At the DFT-r2SCAN level, Si(110)/TiSi(010) heterointerface with Ga atoms occupying Si sites (1.59×10¹⁴ cm⁻²) (remark: the contact is strongly strained; the reference site may not be converged; an idealized interface; this method failed its lab check) shows a segregation energy (from the interior of Si) of -1.21 eV, a segregation energy (from the interior of TiSi) of -1.09 eV and a partition energy (inside TiSi less inside Si) of -0.12 eV.